DFT results

Compound & Symmetry & Functional & Near-Fermi-level density of states (DOS, window half-width ≈ 0.4 eV) [states/eV per atom] & Spin polarisation in the vicinity of the Fermi level [%] & Maximum spin magnetic moment on a single atom [μB] \\
\hline
CrNbN2 & P3m1, no. 156 & PBEsol & 0.585 & -11.62 & 1.142 \\